Relaxed structures from a DFT study of the aqueous cleavage of the Al-O bond of [Al(OH)3-OSi(OH)3]⁻ (a cluster model of a silicate of Al) by H3PO4; 3 further explicit waters

They can include metastable forms and fragments. Learned potentials proposed many of the starting structures.

The reactants' complex (1 Al, 15 H, 14 O, 1 P and 1 Si atoms, charge -1, singlet), relaxed in B3LYP-D4 in a continuum of water:
32
pbc="F F F"
O 1.021 -2.272 -1.521
Si 1.952 -1.684 -0.279
O 1.555 -2.379 1.147
O 3.482 -2.186 -0.638
O 1.787 -0.103 -0.288
Al 0.845 1.378 -0.18
O 1.569 2.95 0.167
O 1.096 1.639 -2.155
O 0.623 1.122 1.767
O -0.486 -1.151 2.347
P -1.874 -1.472 1.801
O -1.886 -1.161 0.236
O -2.379 -2.858 2.02
O -2.921 -0.447 2.448
O -0.939 1.202 -0.381
O -2.423 2.05 1.692
O 0.271 -0.507 -3.46
H 0.981 -3.229 -1.662
H 0.786 -1.968 1.633
H -3.22 2.501 1.375
H 1.857 3.477 -0.589
H 0.714 2.439 -2.549
H 0.172 0.255 2.033
H 0.768 0.863 -2.706
H 4.165 -2.065 0.038
H -1.29 1.419 -1.255
H -0.696 -0.517 -3.528
H -1.502 -0.257 -0.016
H -1.896 1.831 0.874
H -2.754 0.516 2.212
H 0.132 1.828 2.217
H 0.491 -1.211 -2.802
